First-principles data

Task: estimate the r2SCAN on r2SCAN+rVV10 geometries result for a surface Si atom (bonded to 3 Si, and to O of the adsorbate; 0.5 Å below the adsorbate-free surface's top heavy atom) beside intact adsorbed H2O on bare Si(100) p(2×2) surface with tilted dimers (adsorbed at an areal density of 0.85/nm²).
Answer: ground-state Bader charge of Si 0.11 e and net Bader charge of the core-ionized silicon atom, core-hole charge included -0.64 e

Q: What does r2SCAN give for S on O's site next to interstitial F in alpha-quartz SiO2 (space group P3221) (charge +1, atom: Si with 3 O at 1.58 to 1.59 Å and 1 S at 2.23 Å, 2.2 Å from the defect)?
A: The ground-state Bader charge of Si is 3.13 e and the Bader charge difference Δq of Si (defective minus pristine crystal) is -0.10 e.